crystal, space group, functional, energy of formation [eV/atom], measured
thallous chlorate (TlClO3), R3m, r2SCAN, -0.34, TlClO3 (phase not stated): formation enthalpy = -134 kJ/mol (298 K)
AuAgPtBa6, P-31c, r2SCAN, -0.49, -
Al4CoLa2Ge2, I4/mmm, r2SCAN, -0.65, -
C13H9MnNO5, Imma, r2SCAN+rVV10, -0.36, -